CH3C(CH)OH* → CH3C(C)OH* + H* on Ru(0001) by harmonic transition-state theory on r²SCAN+rVV10//rev-vdW-DF2 (remark: the same calculation in rev-vdW-DF2 missed its lab check on barriers) => log10 of the forward rate constant in s⁻¹ at 200 °C 11.7, log10 of the forward rate constant in s⁻¹ at 300 °C 12.1, log10 of the forward rate constant in s⁻¹ at 400 °C 12.4, log10 of the reverse rate constant in s⁻¹ at 300 °C, per site at unit coverages 6.7